Computed values

| Compound | System | Theory | Result |
|---|---|---|---|
| *CHCCHCHCHO + *O → *CHCCHCHCO + *OH on Mo(110) | - | harmonic transition-state theory on RPBE//rev-vdW-DF2 | log10 k_fwd (s⁻¹ per site, unit coverages) at 200 °C -1.2; log10 k_fwd (s⁻¹ per site, unit coverages) at 300 °C 1.3; log10 k_fwd (s⁻¹ per site, unit coverages) at 400 °C 3.1; log10 of the site-normalized backward rate constant in s⁻¹ at unit coverages, 300 °C 5.6 |
| reaction Ru(acac)2(CO)* → Ru(acac)2* + CO* on Ru(0001) | acac: acetylacetonate | harmonic transition-state theory on RPBE//rev-vdW-DF2 | log10 k_fwd (s⁻¹) at 200 °C 11.3; log10 k_fwd (s⁻¹) at 300 °C 11.7; log10 k_fwd (s⁻¹) at 400 °C 11.9; log10 of the site-normalized backward rate constant in s⁻¹ at unit coverages, 300 °C 12.8 |